Calculated properties

We ran r²SCAN+rVV10 on a 2D form of MnAlTe4 (space group P2/m, no. 10) (1-layer) and found that its calculated band gap Eg is 0.0 eV.